When Sn on Si's site next to interstitial H in diamond cubic Si in Fd-3m (charge 0, spin 1/2, about C3v symmetry, nucleus: Si with 4 Si at 2.34 to 2.36 Å and 1 H at 2.69 Å, 3.84 Å from the atom with the most spin, mean of 3 alike) is calculated with DD-PBE0 on HSE06 geometries (remark: this charge is never the stable one; sensitive to the k-mesh; rough, as it's sensitive to the k-mesh; the isotropic part lacks core polarization), the ²⁹Si a_iso is -29.2 MHz and the anisotropic ²⁹Si hyperfine constant b (A∥ = a + 2b) is -4.15 MHz.